With WC, we obtain for Ta3Ge4Si2 in C2 (+2.25% shear strain between [010] and [001]) a D(E) averaged from about 0.2 eV below to about 0.2 eV above EF of 0.387 states/eV per atom.

Calculations on TaWMo2 in P2/m (+2% biaxial strain in the (001) plane, other dimensions held) with revPBE yield a D(E) averaged from about 0.2 eV below to about 0.2 eV above EF of 0.435 states/eV per atom, an average Fermi velocity of 6.842 10⁵ m/s, an E_strained − E_unstrained of 23.20 meV atom⁻¹ and a half-trace of the in-plane stress tensor (compression negative) of 10.49 GPa.

With PBEsol, we obtain for the barium antimonide BaSb2 in P21/m (-1.5% uniaxial strain along [010]) (remark: doubtful) a D(E) averaged from about 0.2 eV below to about 0.2 eV above EF of 0.138 states/eV per atom.

With MS2, we obtain for the Li-Rh-In compound LiRhIn2 in Fm-3m a D(E) averaged from about 0.2 eV below to about 0.2 eV above EF of 0.378 states/eV per atom and an average Fermi velocity of 8.946 10⁵ m/s.

Calculations on Ta2NbGe3Si3 in C2 with PBEsol yield a D(E) averaged from about 0.2 eV below to about 0.2 eV above EF of 0.370 states/eV per atom.

Measurements on PdFe (CuAu type, P4/mmm) find an ordered moment of 2.9 μB (for Fe, ordered state). Calculations on the Pd-Fe compound PdFe in Pm-3m with r2SCAN (remark: not the ground state) yield a D(E) averaged from about 0.2 eV below to about 0.2 eV above EF of 1.073 states/eV per atom, an average Fermi velocity of 3.538 10⁵ m/s, a spin polarisation in the vicinity of the Fermi level of -72.32 % and a largest on-site spin moment of 3.344 μB.

Calculations on Hg2Na2CTe in P-6m2 (on the lattice of Na2Hg2CSe) with PW91 (remark: doubtful: it relaxed to a cell whose proportions differ from the given one's by over 8%) yield a D(E) averaged from about 0.2 eV below to about 0.2 eV above EF of 0.307 states/eV per atom.

With MS2, we obtain for the hafnium titanium silicide HfTiSi4 in Amm2 a D(E) averaged from about 0.2 eV below to about 0.2 eV above EF of 0.215 states/eV per atom.

With PBE+D3(BJ), we obtain for HfSeTe in P3m1 a D(E) averaged from about 0.2 eV below to about 0.2 eV above EF of 0.217 states/eV per atom, an average Fermi velocity of 4.188 10⁵ m/s, a Voigt–Reuss–Hill shear modulus of 23.88 GPa, a VRH-averaged elastic modulus E of 57.34 GPa, a C11 of 87.92 GPa and a C12 of 15.62 GPa.

Calculations on Nb2CP MAX phase with LDA yield a D(E) averaged from about 0.2 eV below to about 0.2 eV above EF of 0.327 states/eV per atom.

With BLYP, we obtain for the cobalt nickel cadmium nitride Co3Ni3Cd2N2 in Pmmm a D(E) averaged from about 0.2 eV below to about 0.2 eV above EF of 0.835 states/eV per atom, a spin polarisation in the vicinity of the Fermi level of -38.16 % and a largest on-site spin moment of 0.957 μB.

With LDA, we obtain for InAlPCl in R3m (on the lattice of AuAlPCl) a D(E) averaged from about 0.2 eV below to about 0.2 eV above EF of 0.131 states/eV per atom.

Calculations on NbMoNi4Al2 in P4/mmm (+1.5% shear strain between [001] and [100]) with PBEsol yield a D(E) averaged from about 0.2 eV below to about 0.2 eV above EF of 0.607 states/eV per atom, an E_strained − E_unstrained of 0.921 meV atom⁻¹ and a τ_shear of 1.549 GPa.

With PBEsol, we obtain for the La-Bi compound La2Bi in I4/mmm (+0.75% biaxial strain in the (001) plane) a D(E) averaged from about 0.2 eV below to about 0.2 eV above EF of 1.366 states/eV per atom, an E_strained − E_unstrained of 0.838 meV atom⁻¹ and a half-trace of the in-plane stress tensor (compression negative) of 0.696 GPa.

With PBEsol, we obtain for the W-Co-Cu compound WCoCu in P3112 a D(E) averaged from about 0.2 eV below to about 0.2 eV above EF of 0.966 states/eV per atom.

Calculations on the Rh-Co-Pt compound RhCoPt2 in C2/m (+2% uniaxial strain along [001]) with PBE yield a D(E) averaged from about 0.2 eV below to about 0.2 eV above EF of 1.360 states/eV per atom, an average Fermi velocity of 3.006 10⁵ m/s, a spin polarisation in the vicinity of the Fermi level of -21.21 % and a largest on-site spin moment of 2.002 μB.